Simulation summary

crystal & space group & method & result \\
\hline
CsBiH & P-1, triclinic & DFT-PBEsol & lattice constant a 5.194 Å; lattice constant b 6.036 Å; lattice constant c 7.259 Å; density 5.503 g/cm³; mean distance to the nearest neighbour 2.272 Å; mean distance from Cs to its 3 nearest neighbours 3.229 Å \\
In4GaP4Sb & Cm, monoclinic & DFT-r2SCAN & lattice constant a 7.271 Å; lattice constant b 4.201 Å; lattice constant c 17.44 Å \\